- FeNiRh4Ga2 in P4/mmm, #123: r2SCAN meta-GGA electronic DOS at the Fermi energy 0.64 per eV per atom
- CoAuSnSe3 in Cmcm, #63: r2SCAN meta-GGA 3d-projected local density of states at the Fermi level per eV per cobalt atom 0.48, 5d-projected local density of states at the Fermi level per eV per gold atom 0.16, 5s-projected local density of states at the Fermi level per eV per tin atom 0.13, 5p-projected local density of states at the Fermi level per eV per tin atom 0.10, 4p-projected local density of states at the Fermi level per eV per selenium atom 0.24
- C9H14N2O4Pt in P-1, #2: r2SCAN+rVV10 formation energy per atom -0.37 eV/atom
- AgAuIn2Se4 in I-42m, #121: HSE06 hybrid DFT computed min. direct gap 0.23 eV, computed band-gap energy (incl. SOC) 0.20 eV, computed minimum direct band gap with spin-orbit coupling 0.20 eV
- Mn4Co2GeSi in P-4m2, #115: r2SCAN meta-GGA net spin moment 0.25 Bohr magnetons per atom
- Mg3Ag4In in P4/mmm, #123: r2SCAN meta-GGA incompressibility 75 GPa
- RbAsH2 in Pmmn, #59: r2SCAN shifted to the HSE06 gap refractive index in the long-wavelength limit 1.81, electronic dielectric constant 3.28, refractive index at 589 nm 1.92, birefringence in the long-wavelength limit 0.106, double refraction for 589 nm light 0.215, direct absorption onset at α = 1 μm⁻¹ 2.47 eV
- BaAg8In4 in I4/mmm, #139: r2SCAN meta-GGA n(In 5p) per atom summed over filled states 2.7, In 5p-band center vs. EF (occupied states) -3.03 eV